Computed values

reaction RuO(Cp)* → RuO* + (Cp)* on Ru(10-11) by RPBE//rev-vdW-DF2 (remark: DFT didn't follow the whole path) -> activation barrier from the adsorbed reactant 0.92 eV
splitting of Ta(CH3)F4* into TaF4* and CH3* on the Al3Ta(110) surface with aluminum as the outermost layer by r2SCAN+rVV10//rev-vdW-DF2 (remark: the same calculation in rev-vdW-DF2 missed its lab check) -> activation barrier from the adsorbed reactant 0.37 eV
the reaction cyclo[CH(SiI3)CHCHCHCH]* → (Cp)* + SiI3* on Si-terminated Mo3Si(110) by RPBE//rev-vdW-DF2 -> activation barrier from the adsorbed reactant 0.94 eV, energy of the transition state relative to the gas-phase reactant 0.36 eV
reaction Al(C2H5)2(Cp)* → Al(C2H5)2* + (Cp)* on Al-terminated θ-CuAl2(001) by optB88-vdW//rev-vdW-DF2 (remark: the same calculation in rev-vdW-DF2 missed its lab check) -> activation barrier from the adsorbed reactant 0.18 eV, energy of the transition state relative to the gas-phase reactant -0.97 eV
the reaction AlHF* → AlH* + F* on Ir(111) by RPBE//rev-vdW-DF2 (remark: a bond is so stretched that an adsorbate may be little more than its pieces) -> activation barrier from the adsorbed reactant 2.60 eV
surface reaction SiClN(C(CH3)(NCH(CH3)2))(CH(CH3)2)(ads) → iPr-amd(ads) + SiCl(ads) on CoSi2(111) with Si termination, iPr-amd: N,N'-diisopropylacetamidinate by optB88-vdW//rev-vdW-DF2 (remark: the same calculation in rev-vdW-DF2 missed its lab check) -> activation barrier from the adsorbed reactant 1.27 eV
formation of MoO2Cl* and N* from MoO2NCl* on the Mo/N-terminated β-Mo2N(001) slab by RPBE//rev-vdW-DF2 -> activation barrier from the adsorbed reactant 0.77 eV
dissociation of adsorbed MoO2Cl2 into adsorbed MoO2Cl and Cl on O-covered, Si-terminated tetragonal MoSi2(112) (12.1 O nm⁻²), 1.24 nm² cell by optB88-vdW//rev-vdW-DF2 (remark: the same calculation in rev-vdW-DF2 missed its lab check on clean surfaces' barriers; the surface itself rearranges; an adsorbed state may be short-lived; it may split as it lands; the layer has a lower arrangement that the search missed; the saddle has no imaginary mode on a rigid slab; the layer rearranges into a higher form than its reference, and a lower one may exist; may include a further rebuilding of the surface; DFT didn't follow the whole path) -> activation barrier from the adsorbed reactant 2.77 eV